First-principles data

Calculations on Ag on Ge's site in diamond-cubic Ge (Fd-3m) (in its lowest form at each charge) with HSE06 (remark: the spin is unsure; a charge isn't stable at this strain) yield a (0/-1) transition level above the valence band maximum under -2% biaxial (001) in-plane strain, for the lowest-energy orientation of 0.063 eV and a (0/-1) transition level above the valence band maximum under +2% biaxial (001) in-plane strain, for the lowest-energy orientation of -0.077 eV. With HSE06, we obtain for Sc<sub>B</sub> in cubic boron monoarsenide (F-43m) (lowest formation energy configuration for each q) (remark: a charge isn't stable at this strain; not checked against measurements) a (+1/0) transition level above the valence band maximum under -2% biaxial (001) in-plane strain, for the lowest-energy orientation of -0.016 eV and a (+1/0) transition level above the valence band maximum under +2% biaxial (001) in-plane strain, for the lowest-energy orientation of -0.011 eV.